Calculated properties

According to LDA, Ge₂Pt₃SiTi₃ (space group P3m1) has a calculated smallest direct gap of 1.283 eV.

At the vdW-DF-C09 level, BiKO₆Ru₂ (space group Imm2) (under uniaxial strain of -1.5% in the [001] direction) shows a net magnetic moment of 0.31 μB/atom.

According to PBE+D3(BJ), Hf3ZrS8 (space group P2/m) has a hole mass (harmonic mean over directions) of 0.654 m_e.

When unstrained AlSb (F-43m) is measured, the static permittivity is 11 (300 K). At the PBEsol level, aluminum antimonide (under biaxial strain of +1.2% in the (111) plane) (remark: doubtful) shows a static dielectric constant of 13.6.